DFT results

At the PET-OMAD-S (machine-learned potential) level, calcium zirconium tin sulfide (Ca2ZrSnS6) (P21/c) shows a frequency of the lowest Γ-point optical mode (negative values denote imaginary frequencies) of 31.90 1/cm. According to SevenNet-l3i5 (machine-learned potential), CaMnAsH (P4/nmm) has a frequency of the lowest Γ-point optical mode (negative values denote imaginary frequencies) of 58.84 1/cm. According to PBEsol, Ca4RhAu3 (R-3m) has a frequency of the lowest Γ-point optical mode (negative values denote imaginary frequencies) of 44.39 1/cm. According to PBEsol, ordered Ta0.5Nb0.5N (P-62m) has a frequency of the lowest Γ-point optical mode (negative values denote imaginary frequencies) of 168.7 1/cm. According to PBEsol, the Au-Sn-Bi compound Au3Sn3Bi (R-3) has a frequency of the lowest Γ-point optical mode (negative values denote imaginary frequencies) of 19.61 1/cm. At the PBEsol level, francium nickel chloride (Fr2NiCl6) (Fm-3m) shows a frequency of the lowest Γ-point optical mode (negative values denote imaginary frequencies) of 40.25 1/cm and an extraordinary minus ordinary refractive index of 0.000. According to MACE-MPA-0 (machine-learned potential), Co2Ga2Ge (P-3m1) has a frequency of the lowest Γ-point optical mode (negative values denote imaginary frequencies) of 121.3 1/cm. According to MACE-MPA-0 (machine-learned potential), the V-Ir compound VIr5 (Cmmm) has a frequency of the lowest Γ-point optical mode (negative values denote imaginary frequencies) of 93.32 1/cm. According to SevenNet-l3i5 (machine-learned potential), the La-Pd compound La3Pd (Pnma) has a frequency of the lowest Γ-point optical mode (negative values denote imaginary frequencies) of 28.66 1/cm. At the PET-MAD-S 1.6 (machine-learned potential) level, the Li-Nb-Os-Sn compound LiNbOsSn (F-43m) shows a frequency of the lowest Γ-point optical mode (negative values denote imaginary frequencies) of 162.7 1/cm. According to PET-OMAD-S (machine-learned potential), barium gold bismuth antimonide (BaAu2BiSb) (P4/nmm) has a frequency of the lowest Γ-point optical mode (negative values denote imaginary frequencies) of -38.88 1/cm. At the MACE-MPA-0 (machine-learned potential) level, the Ag-Cu compound Ag5Cu3 (I4mm) shows a frequency of the lowest Γ-point optical mode (negative values denote imaginary frequencies) of 76.38 1/cm. According to PBEsol, La3P2S (P-3m1) has a frequency of the lowest Γ-point optical mode (negative values denote imaginary frequencies) of 85.26 1/cm. According to PET-OMat-S (machine-learned potential), the Ir-Co-Pt-Al compound IrCoPtAl (P4mm) has a frequency of the lowest Γ-point optical mode (negative values denote imaginary frequencies) of 76.15 1/cm. At the PBEsol level, the V-Fe-Pt compound VFe2Pt2 (C2/m) (remark: doubtful) shows a frequency of the lowest Γ-point optical mode (negative values denote imaginary frequencies) of 127.5 1/cm. At the MACE-MPA-0 (machine-learned potential) level, the Ta-Rh-Pt compound Ta5RhPt4 (P4/mmm) shows a frequency of the lowest Γ-point optical mode (negative values denote imaginary frequencies) of 40.12 1/cm.